DFT results

[r2SCAN] amorphous phase of InGaZnO₄ (270 K/ps quench), In atom (bonded to 4 O; 3.58 Å from the defect) at an O vacancy (charge 0; the missing O was bonded to 2 In and 2 Zn; nearest metals In at 1.4 Å, Zn at 2.0 Å, Zn at 2.0 Å, Zn at 3.3 Å and Ga at 3.3 Å) (remark: such values missed their lab check, which had only other elements; a learned potential made the glass; the structure isn't a minimum in HSE06; includes a lasting rearrangement of the glass): ¹¹⁵In C_Q = 140 MHz, electric-field-gradient (EFG) asymmetry η = 0.85
[HSE06] 4H-carborundum in P6₃mc, No. 186, Rhᵢ center, N↑ − N↓ equivalent to 2 μB at q = +1 and 1 μB at q = 0, higher-lying local minimum at q = +1 (remark: such values missed their lab check): Franck–Condon relaxation energy in charge state +1 after a vertical transition from charge state 0 = 0.47 eV, mean number of phonons emitted (Huang–Rhys factor) on relaxing in charge state +1 from the charge 0 geometry = 18, energy of the effective phonon mode at charge +1, 1D configuration coordinate for the +1/0 transition = 22 meV, Franck–Condon relaxation energy in charge state 0 after a vertical transition from charge state +1 = 0.67 eV, mean number of phonons emitted (Huang–Rhys factor) on relaxing in charge state 0 from the charge +1 geometry = 15, energy of the effective phonon mode at charge 0, 1D configuration coordinate for the +1/0 transition = 41 meV
[LAK on r2SCAN geometries] a-In–Ga–Zn–O with cation ratio In:Ga:Zn = 5:1:6, Zn atom (bonded to 5 O; 3.96 Å from the defect) at an O vacancy holding one H (charge -1; as H on metal; the missing O was bonded to 2 In and 2 Zn; nearest metals Zn at 2.0 Å, Zn at 2.1 Å, In at 2.1 Å, In at 2.3 Å and In at 3.7 Å) (remark: such values missed their lab check; a learned potential made the glass; metals trap two of the electrons, and in HSE06 such forms are almost never as stable as charge +1; includes a lasting rearrangement of the glass; the sign means little, as η is near 1): C_Q (e²qQ/h) of ⁶⁷Zn = -26.1 MHz
[r2SCAN] corundum (aluminium oxide), Ir_{Al} center, overall spin moment 0 μB when the defect charge is 0, 1 μB when it is -1: mass-weighted structural difference ΔQ = (Σ mi ΔR_i²)^½ between charge states 0 and -1 = 1.85 amu^½ Å, largest single-atom relaxation between charge states 0 and -1 = 0.24 Å